DFT results

HfZr3O8 (space group P-4m2), Nb substituting for Zr (site 2 of 2), 1 in 12 by DFT-PBEsol => total magnetic moment per cell 1 μB
trigonal TaW$_{2}$Mo$_{2}$C$_{5}$ (space group P3m1, No. 156), substitutional manganese on the tungsten site (site 1 of 2), Mn doping level: 25% by DFT-PBE => DOS within ~0.4 eV of E$_{F}$ 0.350 states/eV per atom
orthorhombic PdNiSi$_{2}$ (space group Pmn2$_{1}$, No. 31), (100) facet, d$_{slab}$ = 5.1 Å by DFT-r2SCAN (remark: doubtful) => DOS within ~0.2 eV of E$_{F}$ 0.349 states/eV per atom
orthorhombic ordered Si$_{0.5}$Ge$_{0.5}$O$_{2}$ (space group C222$_{1}$, No. 20) by DFT-r2SCAN => harmonic mean of the directional hole effective masses 2.580 m_e, mixing energy relative to SiO$_{2}$ and GeO$_{2}$ in the P41212 structure 11.68 meV/atom